DFT results

Crystal, Space group, Theory, Result
MgYTeSe, "Cm, no. 8", DFT-HSE06, computed energy gap 0.00 eV
Au2SrSnCl6, "R-3, no. 148", DFT-PBEsol, average volume per atom 28.4 Å³/atom